Formula & Symmetry & System & Method & Length of lattice vector a [Å] & b [Å] & c-axis lattice parameter [Å] & Mass density [g/cm^3] & Mean nearest-neighbour (NN) spacing [Å] & Smallest first-neighbour distance of niobium [Å] \\
\hline
Hf3NbO8 (hafnium niobium oxide) & #65 & +2% [001] uniaxial strain & r2SCAN meta-GGA & 7.052 & 10.04 & 3.634 & 9.758 & 2.168 & 2.160 \\